DFT results

Within r2SCAN, Ti2NbSnN in Cmcm is found to have a color coordinate L* of 74, a CIELAB a* of 3, a CIELAB b* (+ yellow, − blue) of 3 and a CIELAB chroma C* of 4.
Within r2SCAN, YIr3Ge2 in P6/mmm is found to have a color coordinate L* of 83, a CIELAB a* of -3, a CIELAB b* (+ yellow, − blue) of 19 and a CIELAB chroma C* of 19.
B3Mo2NiW in Cmcm was studied in r2SCAN, where its color coordinate L* equals 80, its CIELAB a* equals -1, its CIELAB b* (+ yellow, − blue) equals 4 and its CIELAB chroma C* equals 4.
Within r2SCAN, CrMoTa4 in P4/mmm is found to have a color coordinate L* of 78, a CIELAB a* of 2, a CIELAB b* (+ yellow, − blue) of -2 and a CIELAB chroma C* of 3.
Within r2SCAN, Ag2Au5La4 in P2/m is found to have a color coordinate L* of 79, a CIELAB a* of 1, a CIELAB b* (+ yellow, − blue) of 11 and a CIELAB chroma C* of 11.
Within r2SCAN, Ir4Sn3Y2Zn in P-4m2 is found to have a color coordinate L* of 77, a CIELAB a* of -1, a CIELAB b* (+ yellow, − blue) of 3 and a CIELAB chroma C* of 3.
Within r2SCAN+rVV10, AgCuSb2Sr in I-4m2 is found to have a color coordinate L* of 73, a CIELAB a* of 3, a CIELAB b* (+ yellow, − blue) of -6 and a CIELAB chroma C* of 6.
Within r2SCAN, Mg5PdAu2Sn2 in P4/mbm is found to have a color coordinate L* of 91, a CIELAB a* of 1, a CIELAB b* (+ yellow, − blue) of 2 and a CIELAB chroma C* of 2.